- Ga vacancy near the SiO2/GaN interface, polar faces, 0.6 Å inside GaN from its Ga-polar (0001) interface with SiO2 (interface 1), bonded to 3 N and 1 O: HISS (remark: one site in one model; a nearby site is lower; a lower state of another sort isn't counted; includes a wider rearrangement of the stack; the same calculation in HSE06 missed its lab check) thermodynamic charge transition level ε(-2/-3) referenced to the GaN valence band maximum 3.48 eV
- V_O + H near the Al2SiO5/GaN(0001) interface, 1.1 Å from the N-face GaN (000-1) interface (interface 2) into the amorphous Al2SiO5: DFT (r2SCAN) (remark: one site in one model; the passivant doesn't stay bonded at the defect; includes a wider rearrangement of the stack; its depth differs with its charge; the same calculation in HSE06 missed its lab check) thermodynamic charge transition level ε(+3/+1) referenced to the GaN valence band maximum 1.72 eV